crystal, symmetry, case, method, remark, result
wurtzite GaN, "P63mc, #186", "Li_Ga–Zn_Ga, spin state with total moment 2 μB for defect charge -1 and 1 μB for defect charge -2", HSE06, the pair isn't bound at some charges; from an extrapolated curve; such values missed their lab check, "ΔE_rel at q = -1, initial geometry q = -2 0.55 eV; HR factor, q = -1, starting at the q = -2 geometry 13"
β-Ga2O3, "C2/m, #12", "P_O, oxygen site having 4 gallium neighbours, mean distance 2.01 Å, excess of spin-up over spin-down worth 0 μB at charge +5 and 1 μB at charge +4", r2SCAN, it has rearranged away from the named sites; the same atoms are lower as another defect; one charge is never the lowest (negative U); an unsure charge correction; from an extrapolated curve; such values missed their lab check, "ΔE_rel at q = +4, initial geometry q = +5 1.61 eV; HR factor, q = +4, starting at the q = +5 geometry 44"
m-HfO2, -, "Va_O–Va_O, 4-fold Hf-coordinated O site (mean distance 2.20 Å) and 4-fold Hf-coordinated O site (mean distance 2.20 Å), total magnetic moment 0 μB for q = 0 and 1 μB for q = -1, metastable configuration for q = 0", HISS, such values missed their lab check, "ΔE_rel at q = 0, initial geometry q = -1 0.76 eV; HR factor, q = 0, starting at the q = -1 geometry 22; effective vibrational energy ħΩ of the charge 0 state along the 0/-1 configuration coordinate 25 meV; ΔE_rel at q = -1, initial geometry q = 0 0.73 eV; HR factor, q = -1, starting at the q = 0 geometry 21; effective vibrational energy ħΩ of the charge -1 state along the 0/-1 configuration coordinate 25 meV"
sapphire (Al2O3), -, "La_Al–Va_O, spin state with total moment 1 μB for defect charge +3 and 0 μB for defect charge +2", HISS, such values missed their lab check, "ΔE_rel at q = +3, initial geometry q = +2 1.58 eV; HR factor, q = +3, starting at the q = +2 geometry 24; effective vibrational energy ħΩ of the charge +3 state along the +3/+2 configuration coordinate 58 meV; ΔE_rel at q = +2, initial geometry q = +3 1.75 eV; HR factor, q = +2, starting at the q = +3 geometry 25; effective vibrational energy ħΩ of the charge +2 state along the +3/+2 configuration coordinate 64 meV"
4H-SiC, -, "Si_C–Va_C, hk configuration on C sites, total magnetic moment 0 μ_B for q = 0 and 1 μ_B for q = -1", r2SCAN, such values missed their lab check, "ΔE_rel at q = 0, initial geometry q = -1 0.51 eV; HR factor, q = 0, starting at the q = -1 geometry 12; effective vibrational energy ħΩ of the charge 0 state along the 0/-1 configuration coordinate 39 meV; ΔE_rel at q = -1, initial geometry q = 0 0.48 eV; HR factor, q = -1, starting at the q = 0 geometry 11; effective vibrational energy ħΩ of the charge -1 state along the 0/-1 configuration coordinate 38 meV"
diamond cubic Si, -, "C_Si–Co_i, spin state with total moment 2 μB for defect charge +1 and 1 μB for defect charge 0", DD-r2SCAN, the pair isn't bound at some charges; such values missed their lab check, "ΔE_rel at q = +1, initial geometry q = 0 0.27 eV; HR factor, q = +1, starting at the q = 0 geometry 12; effective vibrational energy ħΩ of the charge +1 state along the +1/0 configuration coordinate 22 meV; ΔE_rel at q = 0, initial geometry q = +1 0.37 eV; HR factor, q = 0, starting at the q = +1 geometry 15; effective vibrational energy ħΩ of the charge 0 state along the +1/0 configuration coordinate 25 meV"
HfZrO4, Pc, "N on O's site, on the O site with 2 Hf + 1 Zr neighbours at a mean 2.11 Å, net spin 1 μB at charge +2 and 0 μB at charge +1, in a metastable form at charge +1", HISS, such values missed their lab check, "ΔE_rel at q = +2, initial geometry q = +1 1.35 eV; HR factor, q = +2, starting at the q = +1 geometry 32; effective vibrational energy ħΩ of the charge +2 state along the +2/+1 configuration coordinate 38 meV; ΔE_rel at q = +1, initial geometry q = +2 1.30 eV; HR factor, q = +1, starting at the q = +2 geometry 33; effective vibrational energy ħΩ of the charge +1 state along the +2/+1 configuration coordinate 34 meV"